DFT results

InGaZnO4 in the R3m structure with 11.1% Re occupancy of the Zn positions (dopant density 1.4×10²¹ cm⁻³), crystal with Ga and Zn in separate layers, ordered array of neutral dopants, lattice fixed at undoped r2SCAN, site symmetry 1, no SOC; r2SCAN meta-GGA (remark: not checked against measurements; another form is close in energy, and other methods may prefer it); mean energy of the minority-spin Re d level in the conduction band (above the valence band edge) 4.30 eV; bottom of the minority-spin Re d level in the conduction band (above the valence band edge) 3.89 eV; top of the minority-spin Re d level in the conduction band (above the valence band edge) 5.00 eV; filling of the minority-spin Re d level in the conduction band 0.0 %; share on Re of the minority-spin Re d level in the conduction band 63 %